| Crystal | Functional | Remark | Result |
|---|---|---|---|
| a-Si0.8P0.2O2.1 | r2SCAN+rVV10 | a learned potential made the glass | material density 2.299 g/cm3; elastic modulus (E) 60.2 GPa; mean coordination of the cations 4.03; average bond length 1.606 Å; formation energy -2.80 eV/atom |
| a-La0.5Pb0.5O1.25 | r2SCAN+rVV10 | a learned potential made the glass | material density 7.102 g/cm3; elastic modulus (E) 43.9 GPa; mean coordination of the cations 4.80; average bond length 2.385 Å; formation energy -2.52 eV/atom |
| amorphous Si59Y21Al10B10 oxide | r2SCAN+rVV10 | a learned potential made the glass | material density 3.018 g/cm3; elastic modulus (E) 76.0 GPa; mean coordination of the cations 4.50; average bond length 1.840 Å; formation energy -3.13 eV/atom |
| amorphous Si35Y34Al31 oxynitride with 20% N | r2SCAN+rVV10 | a learned potential made the glass | material density 3.811 g/cm3; elastic modulus (E) 124 GPa; mean coordination of the cations 4.90; average bond length 2.004 Å; formation energy -2.96 eV/atom |
| amorphous B10Co30Fe45Zr15 alloy | r2SCAN | a learned potential made the glass | material density 7.605 g/cm3; mean number of nearest neighbours 12.2; average bond length 2.615 Å; formation energy -0.0203 eV/atom |
| a-Ge21Se40Si39 | r2SCAN+rVV10 | a learned potential made the glass | material density 3.710 g/cm3; elastic modulus (E) 41.6 GPa; mean number of nearest neighbours 3.17; average bond length 2.373 Å; formation energy -0.114 eV/atom |
| a-SiAlBYOxNy (Si:Al:B:Y = 63:22:10:5, O:N = 60:40) | r2SCAN+rVV10 | a learned potential made the glass | material density 2.873 g/cm3; elastic modulus (E) 138 GPa; mean coordination of the cations 4.11; average bond length 1.761 Å; formation energy -2.18 eV/atom |
| amorphous Ga30Ge30W20Zn20 oxide | r2SCAN+rVV10 | a learned potential made the glass | material density 5.123 g/cm3; elastic modulus (E) 65.1 GPa; mean coordination of the cations 4.54; average bond length 1.860 Å; formation energy -1.91 eV/atom |
| a-Hf0.82Zr0.18O2 | r2SCAN+rVV10 | a learned potential made the glass | material density 8.802 g/cm3; elastic modulus (E) 152 GPa; mean coordination of the cations 6.52; average bond length 2.111 Å; formation energy -3.71 eV/atom |
| a-Ta0.52Bi0.3Nb0.18O2.2 | r2SCAN+rVV10 | a learned potential made the glass | material density 7.238 g/cm3; elastic modulus (E) 69.5 GPa; mean coordination of the cations 5.62; average bond length 2.071 Å; formation energy -2.61 eV/atom |
| amorphous Co83Zr17 | r2SCAN | a learned potential made the glass | material density 8.392 g/cm3; mean number of nearest neighbours 12.4; average bond length 2.623 Å; formation energy -0.0193 eV/atom |
| amorphous Ir27Pt21W52 alloy | r2SCAN | a learned potential made the glass | material density 19.80 g/cm3; mean number of nearest neighbours 12.0; average bond length 2.800 Å; formation energy 0.0503 eV/atom |
| amorphous Ti50Bi45Ge5 oxide | r2SCAN+rVV10 | a learned potential made the glass | material density 6.525 g/cm3; elastic modulus (E) 77.7 GPa; mean coordination of the cations 5.53; average bond length 2.105 Å; formation energy -2.43 eV/atom |
| a-Al0.41Hf0.38Ta0.21O1.9 | r2SCAN+rVV10 | a learned potential made the glass | material density 7.030 g/cm3; elastic modulus (E) 142 GPa; mean coordination of the cations 5.58; average bond length 1.977 Å; formation energy -3.36 eV/atom |
| a-Al0.405Si0.345Y0.15Ti0.1O1.722 | a learned potential | - | mass density ρ_m 3.072 g/cm3; atomic density 75.98 atoms/nm³; average cation CN 4.637 |
| amorphous Si80Al20 oxide | r2SCAN+rVV10 | a learned potential made the glass | material density 2.306 g/cm3; elastic modulus (E) 72.5 GPa; mean coordination of the cations 4.06; average bond length 1.650 Å; formation energy -3.00 eV/atom |
| amorphous As60Se20Te20 | a learned potential | - | mass density ρ_m 4.744 g/cm3; atomic density 33.12 atoms/nm³; mean number of nearest neighbours per atom 2.63 |
| a-Si0.7Al0.2Ca0.1O1.8 | r2SCAN+rVV10 | a learned potential made the glass | material density 2.407 g/cm3; elastic modulus (E) 72.7 GPa; mean coordination of the cations 4.21; average bond length 1.764 Å; formation energy -3.06 eV/atom |
| a-SiBOxNy (Si:B = 69:31, O:N = 85:15) | r2SCAN+rVV10 | a learned potential made the glass | material density 2.098 g/cm3; elastic modulus (E) 54.4 GPa; mean coordination of the cations 3.64; average bond length 1.578 Å; formation energy -2.50 eV/atom |
| a-SiYOxNy (Si:Y = 60:40, O:N = 67:33) | r2SCAN+rVV10 | a learned potential made the glass | material density 3.768 g/cm3; elastic modulus (E) 116 GPa; mean coordination of the cations 4.95; average bond length 2.028 Å; formation energy -2.67 eV/atom |
| amorphous B8Fe84P8 alloy | r2SCAN | a learned potential made the glass | material density 7.311 g/cm3; mean number of nearest neighbours 12.3; average bond length 2.537 Å; formation energy 0.00194 eV/atom |
| amorphous Ni44Au31P25 | r2SCAN | a learned potential made the glass | material density 11.26 g/cm3; mean number of nearest neighbours 10.5; average bond length 2.595 Å; formation energy -0.201 eV/atom |
| a-Si0.5Ba0.25Zr0.25O1.75 | r2SCAN+rVV10 | a learned potential made the glass | material density 3.943 g/cm3; elastic modulus (E) 70.9 GPa; mean coordination of the cations 5.50; average bond length 2.195 Å; formation energy -3.26 eV/atom |
| a-Si0.5B0.22Y0.18Al0.1O1.75 | r2SCAN+rVV10 | a learned potential made the glass | material density 2.823 g/cm3; elastic modulus (E) 63.4 GPa; mean coordination of the cations 4.24; average bond length 1.795 Å; formation energy -3.05 eV/atom |
| amorphous Sb15Te49Se36 | r2SCAN+rVV10 | a learned potential made the glass | material density 5.441 g/cm3; elastic modulus (E) 19.2 GPa; mean number of nearest neighbours 2.37; average bond length 2.715 Å; formation energy 0.0154 eV/atom |
| a-Hf0.48Nb0.22La0.2Ba0.1O1.91 | r2SCAN+rVV10 | a learned potential made the glass | material density 7.108 g/cm3; elastic modulus (E) 102 GPa; mean coordination of the cations 6.40; average bond length 2.247 Å; formation energy -3.52 eV/atom |
| a-Ge8Sb40Se52 | r2SCAN+rVV10 | a learned potential made the glass | material density 5.182 g/cm3; elastic modulus (E) 21.0 GPa; mean number of nearest neighbours 2.66; average bond length 2.634 Å; formation energy -0.138 eV/atom |
| amorphous B16Co24Fe60 alloy | r2SCAN | a learned potential made the glass | material density 7.685 g/cm3; mean number of nearest neighbours 12.3; average bond length 2.480 Å; formation energy 0.0264 eV/atom |
| a-Si0.38Li0.35B0.27O1.34 | r2SCAN+rVV10 | a learned potential made the glass | material density 2.260 g/cm3; elastic modulus (E) 59.0 GPa; mean coordination of the cations 3.71; average bond length 1.703 Å; formation energy -2.72 eV/atom |
| amorphous Si27Ag15S58 | r2SCAN+rVV10 | a learned potential made the glass | material density 3.136 g/cm3; elastic modulus (E) 33.0 GPa; mean number of nearest neighbours 3.22; average bond length 2.314 Å; formation energy -0.485 eV/atom |
| a-Hf0.81Al0.19O1.905 | r2SCAN+rVV10 | a learned potential made the glass | material density 8.680 g/cm3; elastic modulus (E) 160 GPa; mean coordination of the cations 6.15; average bond length 2.071 Å; formation energy -3.65 eV/atom |
| amorphous Si94Ca6 oxide | r2SCAN+rVV10 | a learned potential made the glass | material density 2.353 g/cm3; elastic modulus (E) 70.0 GPa; mean coordination of the cations 4.08; average bond length 1.682 Å; formation energy -2.99 eV/atom |